DFT results

Crystal  Space group  Case  Theory  Result
CuHg2InSe4  Cm  (010)-oriented surface  r2SCAN+rVV10  specific surface energy 0.37 J/m2
ScHfN2  R-3m  dilute Nb dopant  r2SCAN  solution energy of Nb relative to its pure element -1.01 eV; solution enthalpy ΔH_sol of Nb at the solid solubility limit 0.46 eV; Nb impurity relaxation volume Ω_rel -1.9 Å3
Na2HoMoO4(PO4)  Ibca  -  r2SCAN  cell volume per atom 14.2 Å³ per atom
Al4GeSb2Se  I-42m  -  HSE06  calculated energy band gap 1.36 eV
Te2SeO7  Pmn21  (110)-oriented surface  r2SCAN  specific surface energy 0.32 J/m2
Zr5Si3N  P63/mcm  (10-12) surface  r2SCAN  specific surface energy 2.05 J/m2
In24V7PO56  Fmm2  -  r2SCAN  ρ 6.44 g cm⁻³; formation energy ΔEcp relative to the most competing phases 72 meV/atom; energy of cohesion 4.88 eV/atom
HfCrCo  Amm2  -  r2SCAN  calculated energy band gap 0.00 eV
BiGeTe3  R-3  -  r2SCAN+rVV10  cell volume per atom 34.1 Å³ per atom
Zr2CoAl3  R-3m  -  r2SCAN  largest local moment 1.52 μ_B; magnetization 0.00 T; absolute spin polarisation at the Fermi level 0.00 %; energy by which FM order is favored over the best competing order -43 meV per magnetic atom
BeAl2SiN4  Pmn21  -  r2SCAN  ρ 3.25 g cm⁻³; formation energy ΔEcp relative to the most competing phases 25 meV/atom; energy of cohesion 5.84 eV/atom
Fe3Ir8  C2/m  -  r2SCAN  ρ 18.77 g cm⁻³; formation energy ΔEcp relative to the most competing phases 27 meV/atom; energy of cohesion 6.55 eV/atom; density of states at the Fermi energy 0.68 per eV per atom